r2SCAN meta-GGA gives Ga substituting for Ge (4-fold site) in Ge5SiN8 (F-43m) (1 in 10) a total spin magnetic moment of the cell of 1 Bohr magnetons and a maximum local spin moment of 0.105 Bohr magnetons. RPBE gives In substituting for Cd in zinc blende CdSe (F-43m, no. 216) (1 in 16) (remark: doubtful) a total spin magnetic moment of the cell of 0.499 Bohr magnetons and a maximum local spin moment of 0.101 Bohr magnetons. GGA-PBEsol predicts that a neutral Ta vacancy in Na3TaS4 (P-43m) (32-atom cell) has a total spin magnetic moment of the cell of 5 Bohr magnetons and a maximum local spin moment of 0.705 Bohr magnetons. GGA-PBE predicts that Ni substituting for Cu in 2H-CuGaO2 (P63/mmc, no. 194) (1 in 8) has a total spin magnetic moment of the cell of 1 Bohr magnetons and a maximum local spin moment of 0.623 Bohr magnetons. WC predicts that In substituting for Cd in hexagonal CsCdBr3 (1 in 6) has a total spin magnetic moment of the cell of 1 Bohr magnetons and a maximum local spin moment of 0.527 Bohr magnetons. r²SCAN+D3(BJ) gives Br substituting for Se (site 1 of 2) in HfSeS (P-3m1) (1 in 16) (remark: doubtful) a total spin magnetic moment of the cell of 0.294 Bohr magnetons and a maximum local spin moment of 0.037 Bohr magnetons. rSCAN gives N substituting for O in a sheet of Tl2O (25% N) a total spin magnetic moment of the cell of 1 Bohr magnetons and a maximum local spin moment of 0.494 Bohr magnetons. GGA-PBE predicts that a neutral native Mg interstitial in LiMgVO4 (Cmcm, no. 63) (28-atom cell) has a total spin magnetic moment of the cell of 2 Bohr magnetons and a maximum local spin moment of 0.886 Bohr magnetons. GGA-PBE predicts that Ni substituting for Ga in ordered Al0.25Ga0.75P (P-43m, no. 215) (1 in 12) (remark: doubtful: the moment doesn't fit the electron count, so bands are partly filled on this k-mesh) has a total spin magnetic moment of the cell of 1.889 Bohr magnetons and a maximum local spin moment of 0.845 Bohr magnetons. LAK predicts that Ba substituting for K (6-fold site) in Rb2K2OBr2 (Imm2, no. 44) (25% Ba) (remark: doubtful) has a total spin magnetic moment of the cell of 0.043 Bohr magnetons and a maximum local spin moment of 0.002 Bohr magnetons. GGA-PBE gives vanadium substituting for W in NaNbWO6 (R3, no. 146) (1 in 4) (remark: doubtful) a total spin magnetic moment of the cell of 0.324 Bohr magnetons and a maximum local spin moment of 0.021 Bohr magnetons. GGA-PBEsol gives Ge substituting for Si in Ni2SiO4 (Fd-3m, no. 227) (1 in 4) a total spin magnetic moment of the cell of 16 Bohr magnetons and a maximum local spin moment of 1.550 Bohr magnetons. r2SCAN meta-GGA predicts that the neutral Ba vacancy in melilite-type Ba2ZnGe2O7 (24-atom cell) has a total spin magnetic moment of the cell of 2 Bohr magnetons and a maximum local spin moment of 0.219 Bohr magnetons. DFT-LDA predicts that the neutral N vacancy in AlN (F-43m, no. 216) (54-atom cell) (remark: doubtful: the moment doesn't fit the electron count, so bands are partly filled on this k-mesh) has a total spin magnetic moment of the cell of 0.690 Bohr magnetons and a maximum local spin moment of 0.067 Bohr magnetons. revPBE predicts that a neutral Cs vacancy in Cs2HfI6 (Fm-3m) (36-atom cell) (remark: doubtful) has a total spin magnetic moment of the cell of 0.926 Bohr magnetons. DFT-LDA gives Se substituting for Br in Ag2BrI (R3m) (1 in 7) (remark: doubtful: the moment doesn't fit the electron count, so bands are partly filled on this k-mesh) a total spin magnetic moment of the cell of 0.763 Bohr magnetons and a maximum local spin moment of 0.207 Bohr magnetons. PBEsol+D3(BJ) predicts that the neutral N vacancy in Ge3N4 (I-43d, no. 220) (28-atom cell) has a total spin magnetic moment of the cell of 0.926 Bohr magnetons and a maximum local spin moment of 0.204 Bohr magnetons. GGA-PBE gives a neutral native N interstitial in YSc2In3N6 (P3m1, no. 156) (36-atom cell) (remark: doubtful: the moment doesn't fit the electron count, so bands are partly filled on this k-mesh) a total spin magnetic moment of the cell of 0.886 Bohr magnetons and a maximum local spin moment of 0.235 Bohr magnetons. LAK gives Cd substituting for Y (site 1 of 2) in Y3InN4 (R-3m, no. 166) (1 in 12) a total spin magnetic moment of the cell of 1 Bohr magnetons and a maximum local spin moment of 0.106 Bohr magnetons. GGA-PBEsol gives a neutral Zn vacancy in smithsonite (ZnCO3) (R-3c) (40-atom cell) (remark: doubtful: the moment doesn't fit the electron count, so bands are partly filled on this k-mesh) a total spin magnetic moment of the cell of 1.81 Bohr magnetons and a maximum local spin moment of 0.095 Bohr magnetons. GGA-PBE predicts that Cd substituting for In in Al3InN4 (P-43m) (1 in 4) has a total spin magnetic moment of the cell of 0.999 Bohr magnetons and a maximum local spin moment of 0.112 Bohr magnetons. SCAN gives Bi substituting for S in sulvanite-type Cu3TaS4 (1 in 16) (remark: doubtful: the moment doesn't fit the electron count, so bands are partly filled on this k-mesh) a total spin magnetic moment of the cell of 0.553 Bohr magnetons and a maximum local spin moment of 0.103 Bohr magnetons. GGA-PBEsol gives a neutral W antisite on the Te site (site 5 of 7) in WMo3SeTe7 (P3m1, no. 156) (36-atom cell) a total spin magnetic moment of the cell of 0.000 Bohr magnetons and a maximum local spin moment of 0.000 Bohr magnetons. revPBE+D3(BJ) gives the neutral H vacancy in Rb3KH2F2 (I4/mmm, no. 139) (32-atom cell) a total spin magnetic moment of the cell of 1 Bohr magnetons and a maximum local spin moment of 0.136 Bohr magnetons. PBEsol+D3 predicts that a neutral Ga antisite on the P site (next to 4 Al) in ordered Ga0.2Al0.8P (Imm2, no. 44) (30-atom cell) (remark: doubtful: the moment doesn't fit the electron count, so bands are partly filled on this k-mesh) has a total spin magnetic moment of the cell of 1.54 Bohr magnetons and a maximum local spin moment of 0.437 Bohr magnetons. GGA-PBE predicts that N substituting for O in CaSeO4 (I41/a, no. 88) (1 in 16) has a total spin magnetic moment of the cell of 1 Bohr magnetons and a maximum local spin moment of 0.893 Bohr magnetons. GGA-PBE predicts that S substituting for Br (site 2 of 2) in Li3Cl2Br (P3m1, no. 156) (1 in 8) has a total spin magnetic moment of the cell of 1 Bohr magnetons and a maximum local spin moment of 0.409 Bohr magnetons. GGA-PBEsol gives Ta substituting for Ti in BaSrHfTiO6 (I-4, no. 82) (1 in 4) (remark: doubtful) a total spin magnetic moment of the cell of 0.444 Bohr magnetons and a maximum local spin moment of 0.116 Bohr magnetons. DFT-LDA gives the neutral As vacancy (next to 2 Al and 2 In) in ordered In0.25Al0.75As (P-4m2, no. 115) (32-atom cell) (remark: doubtful) a total spin magnetic moment of the cell of 0.003 Bohr magnetons and a maximum local spin moment of 0.000 Bohr magnetons. GGA-PBEsol predicts that Zn substituting for Tl in Tl2SiF6 (Fm-3m, no. 225) (1 in 8) has a total spin magnetic moment of the cell of 0.998 Bohr magnetons and a maximum local spin moment of 0.407 Bohr magnetons. r²SCAN+D3(BJ) predicts that I substituting for Se in Sn3S4Se2 (P-3m1, no. 164) (25% I) (remark: doubtful) has a total spin magnetic moment of the cell of 0.278 Bohr magnetons and a maximum local spin moment of 0.056 Bohr magnetons. GGA-PBE predicts that Zr substituting for Y in elpasolite Rb2NaYF6 (1 in 4) (remark: doubtful: the moment doesn't fit the electron count, so bands are partly filled on this k-mesh) has a total spin magnetic moment of the cell of 0.750 Bohr magnetons and a maximum local spin moment of 0.512 Bohr magnetons.